Q: What does vdW-DF-C09 give for SrCa3O4 (Pm-3m) (+3% biaxial strain in the (001) plane)?
A: The E(ε) − E(0) is 18.13 meV atom⁻¹ and the average in-plane normal stress (+ tensile, − compressive) is 6.132 GPa.

Q: What does PET-MAD-S 1.6+D3(BJ) (machine-learned potential) give for cubic lithium oxide (Fm-3m) (under biaxial strain of +2.4% in the (110) plane)?
A: The E(ε) − E(0) is 6.060 meV atom⁻¹ and the average in-plane normal stress (+ tensile, − compressive) is 5.022 GPa.